DFT results

At the r2SCAN+SOC + Boltzmann transport level, Heusler Ni₂HfAl (remark: the same calculation in r2SCAN missed its lab check; the mean free path is too short for Boltzmann transport to be reliable) shows a λ_mfp at 295 K, from ρλ/ρe-ph of 2.52 nm and a current-weighted electron mean free path at 295 K of 3.02 nm. At the RPBE + Boltzmann transport level, hexagonal RhB (remark: the same calculation in r2SCAN missed its lab check) shows an EMFP at 295 K, ∥ a (ρλ product / phonon-limited resistivity) of 23.8 nm, an electron mean free path λ along c at 295 K, from the ρλ product and the phonon-limited resistivity of 21.2 nm, an a-axis electron mean free path at 295 K (current-weighted average) of 25.1 nm and an electron mean free path along [001], weighted by contribution to the current, at 295 K of 22.0 nm. According to RPBE + Boltzmann transport, WRh3 (space group P63/mmc) (remark: the same calculation in r2SCAN missed its lab check) has an EMFP at 295 K, ∥ a (ρλ product / phonon-limited resistivity) of 4.85 nm, an electron mean free path λ along c at 295 K, from the ρλ product and the phonon-limited resistivity of 4.19 nm, an a-axis electron mean free path at 295 K (current-weighted average) of 6.70 nm and an electron mean free path along [001], weighted by contribution to the current, at 295 K of 5.60 nm. According to r2SCAN + Boltzmann transport, Ru2Al3 (space group I4/mmm) (remark: this method missed its lab check) has an EMFP at 295 K, ∥ a (ρλ product / phonon-limited resistivity) of 22.0 nm, an electron mean free path λ along c at 295 K, from the ρλ product and the phonon-limited resistivity of 15.1 nm, an a-axis electron mean free path at 295 K (current-weighted average) of 26.9 nm and an electron mean free path along [001], weighted by contribution to the current, at 295 K of 15.3 nm. At the RPBE + Boltzmann transport level, MoP (space group P-6m2) (remark: the same calculation in r2SCAN missed its lab check) shows an EMFP at 295 K, ∥ a (ρλ product / phonon-limited resistivity) of 10.1 nm, an electron mean free path λ along c at 295 K, from the ρλ product and the phonon-limited resistivity of 9.72 nm, an a-axis electron mean free path at 295 K (current-weighted average) of 10.3 nm and an electron mean free path along [001], weighted by contribution to the current, at 295 K of 10.4 nm. According to r2SCAN+SOC + Boltzmann transport, YPd (space group Cmcm, orthorhombic) (remark: the same calculation in r2SCAN missed its lab check) has an EMFP at 295 K, ∥ a (ρλ product / phonon-limited resistivity) of 7.88 nm, a phonon-limited electron mean free path at 295 K along the b axis, calculated as ρλ divided by the phonon-limited resistivity of 8.40 nm, an electron mean free path λ along c at 295 K, from the ρλ product and the phonon-limited resistivity of 8.05 nm, an a-axis electron mean free path at 295 K (current-weighted average) of 8.75 nm, a current-weighted average electronic mean free path in the b direction at 295 K of 8.78 nm and an electron mean free path along [001], weighted by contribution to the current, at 295 K of 8.70 nm. According to r2SCAN+SOC + Boltzmann transport, B19 MoPt (remark: the same calculation in r2SCAN missed its lab check) has an EMFP at 295 K, ∥ a (ρλ product / phonon-limited resistivity) of 4.94 nm, a phonon-limited electron mean free path at 295 K along the b axis, calculated as ρλ divided by the phonon-limited resistivity of 4.99 nm, an electron mean free path λ along c at 295 K, from the ρλ product and the phonon-limited resistivity of 5.04 nm, an a-axis electron mean free path at 295 K (current-weighted average) of 5.43 nm, a current-weighted average electronic mean free path in the b direction at 295 K of 6.24 nm and an electron mean free path along [001], weighted by contribution to the current, at 295 K of 6.10 nm.